Simulation summary

Si atom adsorbed on the Al-terminated Al₃Ta(110) surface was studied in rev-vdW-DF2, where its shortest bond from adsorbate Si to surface Al equals 2.46 Å.
Within rev-vdW-DF2, Si atom adsorbed on the Al-terminated Al₃Ti(110) surface is found to have a shortest bond from adsorbate Si to surface Al of 2.45 Å.
SiH2Cl2 adsorbed on bare Al(111) (coverage 0.91 per nm², intact) was studied in r²SCAN+rVV10 (remark: partly dissociated, with a bond stretched by over 18%; at best metastable, as a reacted form is lower in r2SCAN+rVV10), where its shortest bond from adsorbate Si to surface Al equals 2.52 Å, its shortest bond from adsorbate Cl to surface Al equals 2.34 Å, its largest change in Si-Cl bond length on adsorption equals 0.414 Å and its largest change in Si-H bond length on adsorption equals 0.013 Å.